Calculated properties

Within DFT (PBEsol), CoNiAl (I4mm) is found to have a density of states N(E) averaged over approximately E_F ± 0.2 eV of 1.358 states/eV per atom, a mean Fermi speed of 1.893 10⁵ m/s, a spin polarisation of the electronic states near the Fermi level of -54.81 % and a largest single-site spin moment (m_max) of 0.613 μ_B.
Co3Cu (P-6m2) was studied in BLYP, where its density of states N(E) averaged over approximately E_F ± 0.2 eV equals 0.961 states/eV per atom, its mean Fermi speed equals 2.886 10⁵ m/s, its spin polarisation of the electronic states near the Fermi level equals -67.67 % and its largest single-site spin moment (m_max) equals 1.650 μ_B.
Within rev-vdW-DF2, TiMoS4 (P-6m2) (uniaxial [1-100] strain of -1%) (remark: doubtful) is found to have a density of states N(E) averaged over approximately E_F ± 0.2 eV of 0.180 states/eV per atom.
Ti3MoSi3Ge (Pmm2) (under biaxial strain of +2.4% in the (100) plane) was studied in WC, where its density of states N(E) averaged over approximately E_F ± 0.2 eV equals 0.630 states/eV per atom.
TaMoNi6 (P-6m2) (under 2.5 GPa pressure) was studied in PBEsol+SOC, where its density of states N(E) averaged over approximately E_F ± 0.2 eV equals 0.679 states/eV per atom.
CeNi2Si2 (I4/mmm) was studied in PW91, where its density of states N(E) averaged over approximately E_F ± 0.2 eV equals 1.237 states/eV per atom.
Within DFT (PBEsol), PdAuSn4Sb4 (C222) (uniaxial [010] strain of -1.2%) (remark: doubtful) is found to have a density of states N(E) averaged over approximately E_F ± 0.2 eV of 0.463 states/eV per atom and an energy relative to the unstrained structure of 0.829 meV/atom.
Within PBE+D3(BJ), ZrTe2 (P-3m1) (under 6 GPa pressure) is found to have a density of states N(E) averaged over approximately E_F ± 0.2 eV of 0.393 states/eV per atom, a mean Fermi speed of 5.810 10⁵ m/s, a free-carrier plasma energy averaged over all directions of 4.001 eV, an in-plane Drude plasma frequency of 4.558 eV, a Drude ħω_p (c-axis component) of 2.546 eV and a directionally averaged resistivity–mean free path product of 20.39 10⁻¹⁶ Ω m².